Simulation summary

orthorhombic La2Ge3Si (space group Fmmm) was studied in DFT (r2SCAN), where its enthalpy of formation equals -0.69 eV per atom.